With BLYP, we obtain for the neutral Zr vacancy (V_Zr) in Zr6NO [R-3, rhombohedral] (32-atom simulation cell) a density of states within about 0.4 eV of the Fermi level of 0.825 states/eV per atom.
With r²SCAN, we obtain for Mn2Fe3Ni7 intermetallic [F222, orthorhombic] a density of states within about 0.4 eV of the Fermi level of 0.620 states/eV per atom, a spin polarisation near the Fermi level of -51.51 % and a largest spin moment on one atom of 3.591 μB.
With HSE, we obtain for neutral antisite In on the Mg sublattice (In_Mg) in ordered MgIn0.5Ga0.5 [P4/mmm, tetragonal] (32-atom simulation cell) a density of states within about 0.4 eV of the Fermi level of 0.326 states/eV per atom.
Calculations on a Pb atom occupying an In lattice site (Pb_In) (3-fold site) in Ba3In5 intermetallic [P6_3/mmc, hexagonal] (substitution level 1/20) with HSE yield a density of states within about 0.4 eV of the Fermi level of 0.404 states/eV per atom.
Calculations on Zr substituting for Ti in TiWNiCu [P4mm] (12.5% Zr) with SOGGA (remark: doubtful: the average over energy may be far from the value at the Fermi level itself, and can even change the other way) yield a density of states within about 0.4 eV of the Fermi level of 0.908 states/eV per atom.
With rev-vdW-DF2, we obtain for a Mg atom occupying a Ti lattice site (Mg_Ti) in titanium monosulfide [P6_3/mmc, hexagonal] (substitution level 1/18) a density of states within about 0.4 eV of the Fermi level of 0.677 states/eV per atom.
Calculations on a Re atom occupying an In lattice site (Re_In) (site 2 of 2) in In3Te4 (indium telluride) [R-3m, rhombohedral] (substitution level 1/12) with rev-vdW-DF2 yield a density of states within about 0.4 eV of the Fermi level of 0.378 states/eV per atom.
Calculations on a Ti atom occupying a Cu lattice site (Ti_Cu) in β-PdCu (substitution level 1/16) with r²SCAN yield a density of states within about 0.4 eV of the Fermi level of 0.449 states/eV per atom.
With GGA-PBEsol, we obtain for Ge substituting for Al in WCrFeAl [F-43m] (1 in 8) a density of states within about 0.4 eV of the Fermi level of 0.976 states/eV per atom, a spin polarisation near the Fermi level of -36.02 %, a net spin moment of the cell of 6.43 μB and a largest spin moment on one atom of 0.562 μB.
Calculations on ZrRuSi (zirconium ruthenium silicide) [Cc, monoclinic] with optB88-vdW yield a density of states within about 0.4 eV of the Fermi level of 0.424 states/eV per atom.
With r2SCAN+SOC, we obtain for AlNbCN [P3m1, trigonal] a density of states within about 0.4 eV of the Fermi level of 0.458 states/eV per atom.
With DFT-LDA, we obtain for SrCuSb (strontium copper antimonide) [P4/nmm, tetragonal] a density of states within about 0.4 eV of the Fermi level of 0.137 states/eV per atom.
Calculations on Hf substituting for Ta in TaIrSi [Pnma] (25% Hf) with GGA-PBEsol yield a density of states within about 0.4 eV of the Fermi level of 0.398 states/eV per atom.
Calculations on the neutral Ta vacancy (V_Ta) in TaWMo2 intermetallic [P4/mmm, tetragonal] (32-atom simulation cell) with HSE yield a density of states within about 0.4 eV of the Fermi level of 0.498 states/eV per atom.
Calculations on a Be atom occupying a Co lattice site (Be_Co) in inverse Heusler Fe2CoGe (substitution level 1/8) with r2SCAN+rVV10 yield a density of states within about 0.4 eV of the Fermi level of 0.537 states/eV per atom, a spin polarisation near the Fermi level of -24.22 % and a largest spin moment on one atom of 2.877 μB.
Calculations on Ti10PdPt [C2/m] with r²SCAN yield a density of states within about 0.4 eV of the Fermi level of 1.284 states/eV per atom, a shear modulus (Hill average) of 42.64 GPa, a Young's modulus (Hill average) of 115.7 GPa, a highest zone-centre vibration of the computed cell of 280.7 cm⁻¹, a Poisson's ratio (Hill average) of 0.357 and a longitudinal speed of sound in a polycrystal of 5.396 km/s.